formula, symmetry, functional, remark, total magnetic moment per atom [μB per atom]
Sc₂LiTe₄, No. 227, r2SCAN+rVV10, -, 0.0
Al₅ZnIr₆, No. 164, r²SCAN, -, 0.0
Cd₃BaS₄, No. 13, r²SCAN, -, 0.0
GeSi7C8, P3m1, r2SCAN+rVV10, -, 0.0
α-Ga2O3, R-3c, HSE06, -, 0.0
sulvanite VCu₃S₄, -, r2SCANh, -, 0.0
PbHg₂Hf₃Sc₃B₈N, No. 157, r²SCAN, -, 0.0
CoThAsN, No. 129, r²SCAN, the magnetic order is undecided, 0.2
Al₂ZnIrOs, No. 107, r²SCAN, -, 0.0
Sn₇Hf₅O₂₄, No. 3, r2SCAN+rVV10, -, 0.0
GeTa₂O₆, No. 2, r2SCAN+rVV10, -, 0.0
Hf3Tl2GaB3, P321, PBEsol, -, 0.0